First-principles data

Task: estimate the HSE06 result for La3PS2 in Immm, #71.
Answer: electronic DOS in a window of about ±0.2 eV centered on the Fermi energy 0.340 states/eV per atom, VRH shear modulus G 48.17 GPa, isotropic Young's modulus in the Voigt–Reuss–Hill (VRH) scheme 121.0 GPa, polycrystalline Poisson's ratio ν (Hill average) 0.256, polycrystalline longitudinal sound velocity 5.191 km s⁻¹ and shear sound speed (polycrystalline) 2.971 km s⁻¹

Task: estimate the rigid-ion Morse (force field) result for Ba2CoO3 in Immm, #71 (remark: doubtful: it relaxed to a cell whose proportions differ from the given one's by over 8%; without LO-TO splitting).
Answer: maximum zone-center phonon frequency (no LO-TO splitting) 504 cm^-1

Q: What does LDA give for Mg2Zn3S2Te3 in R3m, #160?
A: The me* is 0.17 mₑ.

Task: estimate the r²SCAN+D3(BJ) result for V2MoS5Te in P3m1 (on the lattice of W2MoS5Te).
Answer: magnetization M 0.21 μ_B/atom

Q: What does r2SCAN give for VIr in I41/amd, #141 (in the TaIr lattice)?
A: The electronic DOS in a window of about ±0.2 eV centered on the Fermi energy is 0.988 states/eV per atom, the ⟨vF⟩ is 2.807 10⁵ m/s, the unscreened plasma energy averaged over polarisation directions is 4.275 eV, the in-plane Drude plasma frequency is 4.385 eV, the Drude plasma energy ħω_p along the c axis is 4.047 eV and the direction-averaged resistivity scaling figure of merit (ρ0λ) is 10.67 10⁻¹⁶ Ω m².

Task: estimate the PET-MAD-S 1.6 (machine-learned potential) result for Cs2GeP2 in Ibam, #72 ((100) in-plane biaxial strain of -1.2%).
Answer: lowest zone-centre optic mode frequency (negative when imaginary) 42.47 cm^-1

Task: estimate the r²SCAN+rVV10 result for Cu3VSSe3 in R3m.
Answer: hole effective mass (harmonic mean over directions) 0.572 mₑ

Task: estimate the PET-OMat-S (machine-learned potential) result for LuCo2Ge2 in Fmmm, #69.
Answer: cell volume per atom 15.4 A^3/atom

Q: What does r2SCAN give for InAlO2 in P63/mmc (remark: without LO-TO splitting)?
A: The maximum zone-center phonon frequency (no LO-TO splitting) is 799 cm^-1.

Q: What does PBEsol give for ordered RhSn1.5Si0.5 in Fmm2, #42?
A: The ΔHf is -0.39 eV per atom.

Task: estimate the LDA result for Ti4Si3GeTe4 in I-42m.
Answer: ΔHf -0.70 eV per atom

Task: estimate the rev-vdW-DF2 result for ordered WS1.5Te0.5 in P3m1, #156 (uniaxial [11-20] strain of +2%).
Answer: calculated E_gap 0.27 eV

Q: What does r²SCAN+SOC give for InAl3N2As2 in Cm, #8?
A: The electronic DOS in a window of about ±0.2 eV centered on the Fermi energy is 0.088 states/eV per atom.

Q: What does LDA give for Mg2HfTiN4 in P2/m, #10 (remark: doubtful: it includes the strain energy of another functional's geometry)?
A: The ΔHf is -1.70 eV per atom.

Task: estimate the PBEsol result for AgRbBi2S4 in C2, #5.
Answer: ΔHf -0.43 eV per atom

Q: What does r2SCAN give for BeZn3S4 in R3m, #160 (uniaxially strained by +2.4% along [1-100], zero transverse strain)?
A: The strain-induced change in total energy is 4.426 meV/atom and the uniaxial stress (tension positive) is 3.162 GPa.